Calculated properties

[r2SCAN] amorphous InGaZnO4, O atom (bonded to 3 In and 1 Ga; 2.62 Å from the defect) at interstitial H (charge -1; as H on metal; nearest metals Zn at 1.6 Å, Zn at 1.8 Å, In at 2.7 Å, In at 2.7 Å and Zn at 3.2 Å) (remark: such values missed their lab check; a learned potential made the glass; usually not the lowest form at this charge; includes a lasting rearrangement of the glass): oxygen-17 quadrupolar coupling C_Q = -2.89 MHz, EFG asymmetry parameter η = 0.12
[RPA@PBEsol//r2SCAN+rVV10] initially bare bixbyite In2O3(111), after replacing 6.8 O per nm² by 2 Cl each, reaction O(surface) + 2 HCl(g) → 2 Cl(surface) + H2O(g), 1.78 nm² cell (remark: not checked against measurements; a rebuilt layer, which a real surface needn't reach): mean reaction energy between zero coverage and this coverage = -1.40 eV